revPBE predicts that Bi incorporated on the Ge sublattice (Bi(Ge)) in Si4C2SnGe [Pm] (1 out of 4) (remark: doubtful: the moment doesn't fit the electron count, so bands are partly filled on this k-mesh) has a net magnetic moment of the simulation cell (spin only) of 0.814 μ_B and a maximum spin magnetic moment on a single atom of 0.077 μ_B.

PBE+D3(BJ) predicts that C substituting for N in MgGeN2 [R-3m] (1 in 14) has a net magnetic moment of the simulation cell (spin only) of 1 μ_B and a maximum spin magnetic moment on a single atom of 0.219 μ_B.

PBE0 gives Ta substituting for W in WMoSe3Te [P3m1] (1 in 4) (remark: doubtful) a net magnetic moment of the simulation cell (spin only) of 0.500 μ_B and a maximum spin magnetic moment on a single atom of 0.094 μ_B.

r2SCAN gives a neutral Zn vacancy in Mg3Zn2O5 [R-3m] (40-atom cell) a net magnetic moment of the simulation cell (spin only) of 2 μ_B and a maximum spin magnetic moment on a single atom of 0.207 μ_B.